formula, space group, method, result
La2Cu2Al, P4/mbm, DFT-r2SCAN, resistivity times mean free path along worst axis 21.5 ×10⁻¹⁶ Ω m²
BaAgAuS₂, Cmme, DFT-r2SCAN, elastic constant (C11) 70.2 GPa; elastic constant (C12) 28.2 GPa; elastic constant (C13) 39.5 GPa; elastic constant (C22) 113 GPa; elastic constant (C23) 61.3 GPa; elastic constant (C33) 88.3 GPa